Q: What does optB86b-vdW give for Ti2NbVSi3Pd (space group Pmmm) (2 + 2 superlattice) (remark: doubtful: it includes the strain energy of another functional's geometry)?
A: The formation energy from the elements is -0.47 eV atom⁻¹.

Q: What does PW91 give for ω-tungsten diboride (remark: doubtful: it includes the strain energy of another functional's geometry)?
A: The formation energy from the elements is -0.32 eV atom⁻¹.